formula, space group, system, method, remark, result
TlSe-type InGaTe₂, -, "substitutional iron impurity at the gallium site, 1 in 8", DFT (PBEsol), "doubtful: the moment doesn't fit the electron count, so bands are partly filled on this k-mesh", net magnetic moment of the simulation cell (spin only) 4.186 μ_B; largest atomic spin magnetic moment 3.139 μ_B
monoclinic fergusonite LuNbO₄, -, "substitutional germanium impurity at the niobium site, 1 in 4", DFT (PBEsol), -, net magnetic moment of the simulation cell (spin only) 0.995 μ_B; largest atomic spin magnetic moment 0.150 μ_B
CdZnTe2, R3m, "In substituting for Zn, 1 in 7", r2SCAN0, doubtful, net magnetic moment of the simulation cell (spin only) 1 μ_B
ZrGeO₄, "C2/c, no. 15", "substitutional tantalum impurity at the zirconium site, 1 in 4", DFT-LDA, -, net magnetic moment of the simulation cell (spin only) 0.997 μ_B; largest atomic spin magnetic moment 0.379 μ_B
Cs₂LiYI₆, "Fm3̄m, no. 225", "neutral yttrium-on-lithium antisite defect, 40-atom cell", DFT (r2SCAN), -, net magnetic moment of the simulation cell (spin only) 2 μ_B; largest atomic spin magnetic moment 0.522 μ_B
Cs₂NaFeCl₆, "I4/mmm, no. 139", "substitutional bromine impurity at the chlorine site, 1 in 18", r2SCAN+rVV10, -, net magnetic moment of the simulation cell (spin only) 15 μ_B; largest atomic spin magnetic moment 4.066 μ_B
Li₂TlMnBr₆, "P1̄, no. 2", "neutral missing bromine atom (site 2 of 3), 30-atom cell", WC, -, net magnetic moment of the simulation cell (spin only) 13 μ_B; largest atomic spin magnetic moment 4.069 μ_B
BaBi2Al2O7, R32, "Cd substituting for Al, 25% Cd", DFT (r2SCAN), -, net magnetic moment of the simulation cell (spin only) 1 μ_B; largest atomic spin magnetic moment 0.358 μ_B